Computed values

With r2SCAN+rVV10, we obtain for germanium-doped Hf0.5Zr0.5O2 in the polar Pca2_1 phase, Ge on 6.25% of cation sites (epitaxial constraint: polar phase (111), biaxial strain -1%, orientation of lowest energy for this phase, 1 SQS, Hf15Zr15Ge2O64) a volume per cation site of 33.03 Å³ and a mean in-plane stress (positive if tensile) of -4.2 GPa.
Calculations on a vacancy of Ga next to interstitial H in wurtzite GaN (P63mc) (charge -1, spin 1/2, about C1 symmetry) with HSE yield a net spin on all the Ga atoms of -0.01 electrons, a net spin on all the H atoms of 0.01 electrons and a net spin on all the N atoms of 1.01 electrons.
Calculations on the ligand transfer F* + Sn(acac)2 → acac* + SnF(acac), which hands acac to the added Al atom (originally bonded to 5 F) on α-AlF3(01-12) + 1 AlF3 (1.92 nm² slab cell) with r2SCAN+rVV10 (remark: not checked against measurements; the product has a lower form) yield a reaction energy (from the separated reactants to the separated products) of -0.48 eV and a desorption energy of the gaseous product of 1.62 eV.
With ωB97M-V//ωB97X-D3(BJ), we obtain for the gas-phase dissociative ionization e⁻ + AsS → As⁺ + S + 2 e⁻ (remark: not checked against measurements; an atom's spin-orbit lowering may be too small) a thermochemical threshold energy at 0 K of 13.59 eV.
With r²SCAN, we obtain for a Zn atom (bonded to 4 O; 3.38 Å from the defect) at an O vacancy (charge +2; the missing O was bonded to 3 In; nearest metals In at 2.4 Å, In at 2.6 Å, In at 2.9 Å, In at 2.9 Å and Zn at 3.2 Å) in amorphous phase of In-Ga-Zn-O with 10:1:1 cation stoichiometry (remark: not checked against measurements; a learned potential made the glass; without the cell's charged background, about 0.2 eV higher per unit of positive charge; with the core hole its sign may differ) an initial-state Zn 1s binding-energy shift (relative to its element's mean in the defect-free film) of 0.08 eV and an initial-state Zn 1s binding-energy shift (relative to the same atom without the defect) of -0.18 eV.
Calculations on strontium-substituted ZrO2 in the ferroelectric o-phase (Pca21) with a cation doping level of 6.25%, a compensating vacancy concentration of 3.12% of O sites and sequential dopant filling of adjacent (001) cation layers (mechanically free Zr30Sr2O62 cell, single-domain switching, spacer layers turning polar and polar layers nonpolar) with r2SCAN+rVV10 (remark: this method missed its lab check; real films switch at far lower fields) yield an intrinsic coercive field from the path's steepest slope (forward) of 6.1 MV/cm and an intrinsic coercive field from the path's steepest slope (backward) of 5.2 MV/cm.
Calculations on zinc-site carbon (C_Zn) in zincblende ZnSe with HSE (remark: the host's gap may be too narrow) yield a transition level above valence band (+2/+1) of 0.82 eV, a transition level below conduction band (+2/+1) of 1.60 eV, a transition level above valence band (+1/0) of 1.48 eV, a transition level below conduction band (+1/0) of 0.94 eV, a transition level above valence band (0/-1) of 1.90 eV and a transition level below conduction band (0/-1) of 0.52 eV.
With rev-vdW-DF2 with HSE06 band edges, we obtain for aluminum-site chromium (Cr_Al) in CuAu-I Ga0.5Al0.5As (atomically ordered alloy, each species in equilibrium with its pure elemental phase) (remark: not checked against measurements) a formation energy with Fermi level in mid gap of 2.19 eV and a most stable charge with Fermi level in mid gap of 0.00 e.
With PBEsol (partly with r2SCAN force constants) + T-matrix and Boltzmann transport, we obtain for gallium-site phosphorus (P_Ga) in ZnInGaO4 (zinc indium gallium oxide) (R3m) (ordered model, q = +2, n_def = 1×10²⁰ cm⁻³, without phonon-carrier scattering) (remark: the same calculation in r2SCAN missed its lab check on dopants that give free carriers; the defect's scattering is probably a little low; the real, disordered material conducts heat much less well) a mean phonon-defect scattering rate from the force-constant change alone (0.5 THz) of 0.020 ns⁻¹, a mean phonon-defect scattering rate from the force-constant change alone (1 THz) of 0.24 ns⁻¹, a mean phonon-defect scattering rate from the force-constant change alone (1.5 THz) of 1.1 ns⁻¹, a mean phonon-defect scattering rate from the force-constant change alone (2 THz) of 4.0 ns⁻¹, a mean phonon-defect scattering rate from the force-constant change alone (3 THz) of 33 ns⁻¹ and a mean phonon-defect scattering rate from the force-constant change alone (4 THz) of 62 ns⁻¹.
With B2GP-PLYP-D3(BJ)//ωB97X-D3(BJ), we obtain for the gas-phase electron-impact dissociative ionization e + MoF3Cl → MoF3⁺ + Cl + 2e (remark: not checked against measurements) a thermochemical threshold energy at 0 K of 12.80 eV.
With HSE, we obtain for a substitutional magnesium impurity (Mg_Si) in diamond cubic Si (global-minimum configuration found for each charge state) (remark: the spin is unsure) a change in formation energy at a hydrostatic volume change of -1.5% (charge +1, Fermi level at the valence band top) of 115 meV, a change in formation energy at a hydrostatic volume change of +1.5% (charge +1, Fermi level at the valence band top) of -115 meV, a change in formation energy at -2% biaxial strain in the (001) plane in the most favourable orientation (charge +1, Fermi level at the valence band top) of 247 meV, a change in formation energy at +2% biaxial strain in the (001) plane in the most favourable orientation (charge +1, Fermi level at the valence band top) of -62 meV, a change in formation energy at -1% strain under uniaxial stress along [110] in the most favourable orientation (charge +1, Fermi level at the valence band top) of 113 meV and a change in formation energy at +1% strain under uniaxial stress along [110] in the most favourable orientation (charge +1, Fermi level at the valence band top) of -11 meV.
Calculations on a Cl atom (bonded to W; Cl-W 2.31 Å) of intact adsorbed WCl5 on Ir(111), with a quarter layer of O in fcc hollows (2×2) (coverage 0.98 per nm²) with r2SCAN on r2SCAN+rVV10 geometries (remark: a bond of the surface opens) yield a Bader charge of Cl (ground state) of -0.49 e, a Bader charge of Cl (with the core hole, counting its charge) of 0.05 e and an adsorbate's gain of Bader electrons with the core hole (which overstates the charge transfer) of 0.88.
With B2GP-PLYP-D3(BJ)//ωB97X-D3(BJ), we obtain for dissociative electron ionisation of an isolated CF2ClCF2Cl molecule giving neutral CF2ClCFCl, F⁺ and 2 outgoing electrons (parent molecule: 1,2-dichlorotetrafluoroethane) (remark: this method's mean absolute error is over its lab check's limit) a thermochemical threshold energy at 0 K of 22.18 eV.
With r²SCAN, we obtain for gadolinium- and cerium-doped Pca2_1 ZrO2 with the two dopants on 6.25% and 3.12% of the cation sites respectively and 1.56% of the O sites vacant for charge compensation (unstressed, one Zr29Gd2CeO63 SQS, uniform polarization inversion, polar → tetragonal → reversed polar) (remark: not checked against measurements) a switching barrier of 31.6 meV per formula unit, an energy of the reversed state relative to the start, with the dopants left in place of 25.4 meV per formula unit and a spontaneous polarization (half the charge switched along c) of 42.8 μC/cm².
With PBE0-D3(BJ) on r2SCAN+rVV10 geometries, we obtain for one Xe atom in porous organosilicate glass (SiCOH) with two methyl groups to three Si (modelled as Si27C18O45H54) (at one cell's lowest site, centred 2.95 Å from the nearest atom of the undisturbed glass, closest contact Xe to H 3.23 Å) (remark: not checked against measurements; the glass is a bond-switching model) a solution energy (from the free gas, negative if bound) of -0.34 eV.
With r2SCAN+rVV10, we obtain for a surface W atom (bonded to 10 W, and to 2 C and Ru of the adsorbate; 0.1 Å above the adsorbate-free surface's top heavy atom) beside intact adsorbed RuCp2 on pristine W(110) (coverage = 0.88/nm2) (remark: partly dissociated, with a bond stretched by over 18%) a shortest bond length W-W of 2.69 Å, a longest bond length W-W of 3.22 Å, a shortest bond length W-C (to the adsorbate) of 2.23 Å, a longest bond length W-C (to the adsorbate) of 2.27 Å and a bond length W-Ru (to the adsorbate) of 2.88 Å.